Computed values

We ran LDA on TiVSi4 in No. 22 ((100) biaxial strain, ε∥ = +2%, ε⊥ = 0) and found that its density of states within about 0.2 eV of the Fermi level is 0.368 states/eV per atom.
We ran MS2 on LaCr2B6 in No. 71 (in the unit cell of ThCr2B6) and found that its density of states within about 0.2 eV of the Fermi level is 0.435 states/eV per atom.
We ran PBE on a two-dimensional (2D) nanosheet of Mo3Nb2VS12 (-1.5% equibiaxial in-plane strain) and found that its density of states within about 0.2 eV of the Fermi level is 0.523 states/eV per atom, its energy relative to the unstrained cell is 6.575 meV/atom and its mean in-plane stress, positive in tension is -2.290 N/m.
We ran PW91 on GeSn7 in No. 215 (remark: doubtful) and found that its density of states within about 0.2 eV of the Fermi level is 0.094 states/eV per atom.